IrO2 (space group P42/mnm), rutile-type structure, in tension along [001], other stresses relaxed | r2SCAN meta-GGA (remark: this method missed its lab check; run without spin, though a magnetic state lies lower at the highest stress; in r2SCAN an instability sets in before the peak) | theoretical tensile strength, taken at the first true-stress peak: 65.1 GPa | ideal strength to Young's modulus ratio: 0.124
a perfect crystal of hcp Ru, pulled normal to (11-21) at 0 K with the lateral lattice held and no shear, in its smallest cell, which allows no slip | DFT (PBEsol) (remark: not checked against measurements) | ideal strength in tension, taken as the highest normal stress: 50.0 GPa
Os (space group P63/mmc), under [10-10] uniaxial tensile stress | r2SCAN meta-GGA (remark: this method missed its lab check; in r2SCAN an instability sets in before the peak) | theoretical tensile strength, taken at the first true-stress peak: 53.1 GPa | ideal strength to Young's modulus ratio: 0.077
the Σ99 (771)[1-10] symmetric tilt grain boundary in fcc Cu, pulled along its normal at 0 K with the lateral lattice held, 66-site bicrystal 2.5 Å across at its narrowest with boundaries 12 Å apart, 450 eV cutoff | r2SCAN meta-GGA (remark: not checked against measurements; a lower structure of the boundary exists; a rearranged structure's, as it gave way in part first, so it may depend much on the loading steps; usually a few % past an instability) | ideal strength in tension, taken as the highest normal stress: 21.3 GPa
Mo (space group Im-3m), ordered alloy with Fe on 1 of 16 Mo sites, neutral Mo15Fe cell of symmetry Pm-3m, in tension along [100], other stresses relaxed | r2SCAN meta-GGA (remark: not checked against measurements; earlier instabilities weren't tested) | theoretical tensile strength, taken at the first true-stress peak: 27.8 GPa | nominal tensile strain at the stress maximum: 12.5 % | relative change in theoretical tensile strength σth vs. the pure host: -11.8 %
ZrO2 (space group P42/nmc), tetragonal phase, tensile loading in the [100] direction, all other stress components relaxed | RPBE (remark: the same calculation in r2SCAN missed its lab check; the functionals may not fail in the same way; in r2SCAN an instability sets in before the peak) | theoretical tensile strength, taken at the first true-stress peak: 8.80 GPa
NiAl (space group Pm-3m), under [210] uniaxial tensile stress | r2SCAN meta-GGA (remark: this method missed its lab check; in r2SCAN an instability sets in before the peak) | theoretical tensile strength, taken at the first true-stress peak: 26.2 GPa | ideal strength to Young's modulus ratio: 0.155
CoFe (space group Pm-3m), under [100] uniaxial tensile stress | DFT (PBEsol) (remark: this method missed its lab check; the functionals may not fail in the same way) | theoretical tensile strength, taken at the first true-stress peak: 10.3 GPa | ideal strength to Young's modulus ratio: 0.065
ZrC (space group Fm-3m), in tension along [110], other stresses relaxed | RPBE (remark: the same calculation in r2SCAN missed its lab check; in r2SCAN an instability sets in before the peak) | theoretical tensile strength, taken at the first true-stress peak: 48.4 GPa
W (space group Im-3m), ordered alloy with Se on 1 of 16 W sites, neutral W15Se cell of symmetry Pm-3m, in tension along [100], other stresses relaxed | r2SCAN meta-GGA (remark: not checked against measurements; earlier instabilities weren't tested) | theoretical tensile strength, taken at the first true-stress peak: 26.6 GPa | nominal tensile strain at the stress maximum: 15 % | relative change in theoretical tensile strength σth vs. the pure host: -17.6 %
PtAl2 (space group Fm-3m), fluorite structure, [100] tension at a constant hydrostatic pressure of 8 GPa, other stress components relaxed, stress and strain relative to the hydrostatic state | RPBE (remark: not checked against measurements; in r2SCAN an instability sets in before the peak) | theoretical tensile strength, taken at the first true-stress peak: 40.5 GPa | nominal tensile strain at the stress maximum: 55 %
ZrN (space group Fm-3m), in tension along [211], other stresses relaxed | r2SCAN meta-GGA (remark: this method missed its lab check) | theoretical tensile strength, taken at the first true-stress peak: 35.1 GPa | ideal strength to Young's modulus ratio: 0.098
MgF2 (space group P42/mnm), rutile type, tensile loading in the [110] direction, transverse and shear stresses relaxed | r2SCAN meta-GGA (remark: this method missed its lab check; in r2SCAN an instability sets in before the peak) | theoretical tensile strength, taken at the first true-stress peak: 15.4 GPa | ideal strength to Young's modulus ratio: 0.074
InP (space group F-43m), ordered alloy with Cd substituting for 1 of 8 In atoms, F-43m In7CdP8 cell, zero net charge, [111] tensile loading, transverse and shear stresses relaxed | HSE06 on r2SCAN geometries (remark: not checked against measurements; a rough estimate, from a coarse k-mesh; earlier instabilities weren't tested) | ideal tensile strength (ITS) estimate at the critical strain from r2SCAN: 12.7 GPa
RuAl (space group Pm-3m), under [210] uniaxial tensile stress | DFT (PBEsol) (remark: the same calculation in r2SCAN missed its lab check; in r2SCAN an instability sets in before the peak) | theoretical tensile strength, taken at the first true-stress peak: 28.4 GPa
AlAs (space group F-43m), under a constant hydrostatic pressure of 4 GPa, in tension along [111], other stresses relaxed, stress and strain counted from the hydrostatic state | RPBE (remark: not checked against measurements) | theoretical tensile strength, taken at the first true-stress peak: 16.8 GPa | nominal tensile strain at the stress maximum: 20 %